GGA-PBE gives a neutral Cu interstitial in SnSi4C5 (space group P3m1) (30-atom cell) a largest atomic shift in the host crystal of 0.143 Å.